Calculated properties

At the rev-vdW-DF2//r2SCAN+rVV10 level, the etch step (*Si)3SiH + Br2(g) → (*Si)2SiHBr + *SiBr (Br2 breaking the Si-Si back bond) on Si(111) covered by 1 ML H (one per top Si atom) (1.15 nm^2 surface supercell) (remark: not checked against measurements) shows an adsorption energy before reaction (negative if bound) of -0.32 eV.